Calculated properties

DFT (r2SCAN) run on amorphous InGaZnO4, Zn atom (bonded to 4 O; 3.48 Å from the defect) at an O vacancy holding one H (charge -1; as H on metal; the missing O was bonded to 1 In and 3 Zn; nearest metals Zn at 1.7 Å, Zn at 1.9 Å, Zn at 2.6 Å, In at 3.1 Å and Ga at 3.3 Å) (remark: such values missed their lab check; a learned potential made the glass; metals trap two of the electrons, and in HSE06 such forms are almost never as stable as charge +1) finished: quadrupole coupling C_Q of ⁶⁷Zn = 19.9 MHz, field-gradient asymmetry η = 0.26